Calculated properties

When Si on C's site next to interstitial F in 4H-SiC (P63mc) (on the quasi-cubic site of C, net spin 0 μB at charge +3 and 1 μB at charge +2) is calculated with DD-r2SCAN + one-dimensional multiphonon theory with HSE06 coupling (remark: one charge is never the lowest (negative U); the repulsion is overstated; such values missed their lab check badly, and real capture can be far faster), the direct multiphonon capture cross-section at 300 K (hole capture at charge +2) is 5e-21 cm².